Simulation summary

At the r²SCAN+rVV10 level, Re(0001)/ZrN(100) shows a work of separation per unit area of 3.05 J m⁻², a shortest interatomic distance across the interface of 2.16 angstrom and a junction contact potential of 3.04 eV.
According to HSE06 with r²SCAN's spin-orbit shift, 1L-MgPSe3/1L-BiOBr has a computed bandgap of the bottom layer of 3.083 eV and a computed bandgap of the top layer of 3.039 eV.
According to r²SCAN with hybrid band edges, amorphous B0.8Zn0.2O1.4 on GaN (remark: a learned potential made the glass; this method failed a lab check: barrier for electrons) has a conduction band discontinuity (insulator relative to the semiconductor) of 3.395 eV.
At the HSE06+SOC level, In0.0625Al0.9375P/GaP on GaP(110) shows an Ec(second layer) - Ec(first layer) of 0.587 eV, an Ev(first layer) - Ev(second layer) of -0.476 eV, a computed bandgap of the first layer of 2.108 eV and a computed bandgap of the second layer of 2.218 eV.